We ran PBEsol ΔSCF on r2SCAN+rVV10 geometries on a Cl atom (bonded to Hf; accepting 2 H bonds from O) of intact adsorbed HfCl4 on hydroxylated m-HfO₂(1̄11) termination (per nm²: 2.3 terminal OH, 2.3 μ-OH, 2.3 H₂O) (at a coverage of 0.76/nm²) (remark: its lab check passed, but had no case like this; a bond of the surface opens) and found that its BE(Cl 2p3/2) relative to E_vac of the surface prior to adsorption (single-line experimental calibration) is 203.62 eV.
We ran PBEsol ΔSCF on r2SCAN+rVV10 geometries on a Cl atom (bonded to Zr; 3.9 Å above the adsorbate-free surface's top heavy atom) of intact adsorbed ZrCl4 on clean amorphous Al₂O₃ (at a coverage of 0.90/nm²) (remark: its lab check passed, but had no case like this; one small patch, and a learned potential made the glass; at best metastable, as a reacted form is lower) and found that its BE(Cl 2p3/2) relative to E_vac of the surface prior to adsorption (single-line experimental calibration) is 204.14 eV.